Simulation summary

Calculations on Mg3SnTe4 in P4/mmm with vdW-DF yield a mean atomic volume of 30 A^3/atom.